At the r²SCAN+rVV10 level, CuIn5Te8 (P-42m) shows a density of 5.76 g/cm³, an energy above competing phases of 7 meV/atom and a cohesive energy of 3.07 eV/atom.
At the r²SCAN+rVV10 level, AuBO3 (P21/m) shows a density of 7.22 g/cm³, an energy above competing phases of 140 meV/atom and a cohesive energy of 4.97 eV/atom.
At the r²SCAN+rVV10 level, Ti2Bi (I4/mmm) shows a density of 8.07 g/cm³, an energy above competing phases of 16 meV/atom, a cohesive energy of 4.37 eV/atom and a states at Fermi level of 0.88 per eV per atom.
According to r²SCAN+rVV10, HgBeTe2 (P-4m2) has a density of 6.87 g/cm³ and a cohesive energy of 2.67 eV/atom.
At the r²SCAN+rVV10 level, Sc6Ge7Br (Cmcm) shows a density of 5.30 g/cm³, an energy above competing phases of 34 meV/atom, a cohesive energy of 4.84 eV/atom and a states at Fermi level of 0.39 per eV per atom.
According to r2SCAN, NH4Cd2ClF4 (Pmmn) has a density of 4.24 g/cm³, an energy above competing phases of 21 meV/atom and a cohesive energy of 3.32 eV/atom.
At the r²SCAN+U level, Fe3V2O8(AsO4) (Cmcm) shows a density of 4.18 g/cm³ and an energy above competing phases of 5 meV/atom.
According to r²SCAN+rVV10, NbPt3 (I4/mmm) has a density of 18.18 g/cm³, an energy above competing phases of 14 meV/atom, a cohesive energy of 7.00 eV/atom and a states at Fermi level of 0.48 per eV per atom.
According to r²SCAN+U+rVV10, NaCuO2 (C2/m) has a density of 4.45 g/cm³ and an energy above competing phases of -63 meV/atom.
At the r²SCAN+rVV10 level, AgCdBeBS4 (I-4) shows a density of 4.40 g/cm³, an energy above competing phases of 18 meV/atom and a cohesive energy of 4.04 eV/atom.
At the r2SCAN level, Co16Si15As (P1) shows a density of 7.02 g/cm³, an energy above competing phases of 35 meV/atom, a cohesive energy of 5.07 eV/atom and a states at Fermi level of 0.17 per eV per atom.
At the r2SCAN level, MnRuIrSn (P42/mmc) shows a density of 12.74 g/cm³, a cohesive energy of 5.25 eV/atom and a states at Fermi level of 0.55 per eV per atom.
At the HSE06 level, Ba7Mg2Nb6O24 (R-3m) shows a density of 6.03 g/cm³ and an energy above competing phases of 38 meV/atom.
According to r²SCAN+rVV10, GaAl2As3 (Pbca) has a density of 4.05 g/cm³, an energy above competing phases of 92 meV/atom and a cohesive energy of 3.74 eV/atom.
At the r²SCAN+U+rVV10 level, TlCu3O4 (P4/mmm) shows a density of 6.56 g/cm³, an energy above competing phases of 165 meV/atom and a states at Fermi level of 0.02 per eV per atom.
According to r2SCAN, La3Cu5 (Pnma) has a density of 7.21 g/cm³, an energy above competing phases of 37 meV/atom, a cohesive energy of 4.06 eV/atom and a states at Fermi level of 0.75 per eV per atom.